CsCaI3 in Pnma, on the lattice of RbCaI3 / PBEsol / calculated smallest direct gap: 3.327 eV
GeSSe, ultrathin sheet / HSE06+SOC / calculated smallest direct gap: 1.366 eV